Computed values

* ZnP2 (I4122): SCAN (remark: doubtful: it includes the strain energy of another functional's geometry) ΔEf -0.2 eV atom⁻¹; vs measured: ZnP2 (phase not stated): formation enthalpy = -24.3 kcal/mol (298 K)
* VZrS3Se (Cm): MACE-MPA-0 (machine-learned potential) (remark: doubtful: it includes the strain energy of another functional's geometry) ΔEf -1.1 eV atom⁻¹
* Fe2Pt (Fd-3m): optB86b-vdW ΔEf -0.1 eV atom⁻¹
* pyrochlore indium disilicate: MACE-MPA-0 (machine-learned potential) ΔEf -2.3 eV atom⁻¹